{"compound": "gas-phase reaction Al(dmap)I2 → Al(CH3NCH2CH(CH3)O)I2 + CH3", "system": "dmap: 1-dimethylamino-2-propoxide", "method": "a collision-limit estimate on ωB97M-V//PBE0-D3(BJ) with Lindemann falloff", "remark": "not checked against measurements", "log10 of an upper bound on the rate constant in s⁻¹ at 300 °C, in 100 Pa of N2": -10.2}